First-principles data

| Crystal | System | Functional | Remark | Average energy above the valence band maximum of the Hf d level in the conduction band [eV] | Minimum energy E_min of the Hf d-derived band in the CB (vs. VBM) [eV] | Upper edge of the Hf d level in the conduction band relative to the VBM [eV] | Occupancy of the Hf d level in the conduction band [%] | Hf character of the Hf d level in the conduction band [%] |
|---|---|---|---|---|---|---|---|---|
| InGaZnO4 (R3m) with Hf on 6.25% of the In sites (7.7×10²⁰ cm⁻³) | crystal with Ga and Zn in separate layers, periodic array of neutral dopants, at the undoped r2SCAN lattice, site symmetry 3m, no spin-orbit coupling | DFT-r2SCAN | not checked against measurements; another form is close in energy, and other methods may prefer it | 5.06 | 4.80 | 5.64 | 0.0 | 39 |
| SnO2 (P42/mnm) doped on the Sn site at an atomic ratio Hf/(Hf+Sn) of 4.17% (1.1×10²¹ cm⁻³) | neutral dopants in a periodic supercell, undoped r2SCAN lattice parameters, without SOC | DFT-r2SCAN | not checked against measurements | 4.94 | 4.72 | 5.24 | 0.0 | 36 |
| β-Ga2O3 (C2/m) with Hf on 2.5% of the Ga sites (9.5×10²⁰ cm⁻³) | periodic array of neutral dopants, site beside 6 O, at the undoped r2SCAN lattice, no spin-orbit coupling | DFT-r2SCAN | not checked against measurements | 5.84 | 5.34 | 6.26 | 0.0 | 52 |